First-principles data

Formula; Functional; Remark; Distance to the nearest Ta atom (at the easiest hop's saddle) [Å]; Height above the clean surface's outermost atom (at the easiest hop's saddle) [Å]; Bader charge (at the easiest hop's saddle) [e]; Magnitude of its Hirshfeld spin moment (at the easiest hop's saddle) [μB]
single W adatom on Ta(110) with 0.25 ML Pd substituted into the top layer; r²SCAN+rVV10; the added element's arrangement is assumed; 2.39; 1.84; -0.46; 0.74